TMS-functionalized α-cristobalite SiO2(101) with 2.4 O-TMS and 2.4 OH per nm², surface C atom (bonded to 3 H and Si; level with the surface's top heavy atom; one of 4 alike)
functional: PBEsol ΔSCF on r²SCAN+rVV10 geometries
remark: its lab check passed, but had no case like this; one of several forms of this termination
core-level C 1s binding energy (from the vacuum level, calibrated to one measured line): 289.03 eV

pristine β-Si3N4(0001), C atom (bonded to H and 2 C) of intact adsorbed aniline, adsorption density 0.67 nm⁻²
functional: PBEsol ΔSCF on r²SCAN+rVV10 geometries
remark: its lab check passed, but had no case like this; the surface is metastable, as it has a lower form
core-level C 1s binding energy (from the vacuum level of the adsorbate-free surface, calibrated to one measured line): 290.62 eV